First-principles data

When HfPdAu2(001) (Pmmn, No. 59) (5.0 Å slab) is calculated with HISS (remark: doubtful), the work function Φ is 4.63 eV.